compound  symmetry  functional  remark  formation energy from the elements [eV per atom]
Ti2Ta2CoAl7  Imm2  SOGGA  doubtful: it includes the strain energy of another functional's geometry  -0.32
orthorhombic Sr2PbS3  Immm  r²SCAN  -  -1.89